Computed values

[PBEsol+DMFT] B1 F5 Ni1 (No. 15), S dopant on a F site (S_F) (site 1 of 3), 1 out of 20 (remark: not the ground state): largest local d moment surviving at long times in the paramagnet = 1.938 μB, max. instantaneous d moment = 1.954 μB
[PBEsol+DMFT] Sc2VAlO6 (R3): largest local d moment surviving at long times in the paramagnet = 1.925 μB, max. instantaneous d moment = 2.138 μB